First-principles data

HSE06 predicts that BaPdSiGe2 [I4mm] (+3% biaxial strain in the (100) plane) has a calculated band gap of 0.00 eV.